Simulation summary

Mn replacing Co at the Σ11 (113)[1-10] STGB in fluorite-structure CoSi2, Co substitutional site, 2.0 Å off the boundary plane, 1 solute/0.94 nm² by DFT-r2SCAN (remark: not checked against measurements) => impurity segregation energy with respect to a substitutional lattice site in bulk CoSi2 (negative if bound) -0.12 eV